| Compound | Case | Functional | Remark | Transition-state energy referenced to the reactants at infinite separation [eV] | Surface reaction barrier starting from the adsorbed state [eV] | Energy of the adsorbed products relative to the separated reactants [eV] | Energy of the separated products relative to the separated reactants [eV] |
|---|---|---|---|---|---|---|---|
| OH-terminated amorphous SiO2 (4.1 OH nm⁻²) | reaction O-[C3H9Si]* + AlMe3 → O-AlMe2* + [C3H9Si]Me (AlMe3 = trimethylaluminium) at a full inhibitor layer of (dimethylamino)trimethylsilane (bound by SiMe3(NMe2) + H* → SiC3H9* + C2H7N; 2.8 per nm²), less one molecule per cell,, A = 1.45 nm² per cell | HSE06-D3(BJ)//r2SCAN+rVV10 | not checked against measurements; one patch of a glass that a learned potential made; the slab has a lower form | 1.27 | 2.21 | -1.28 | -0.83 |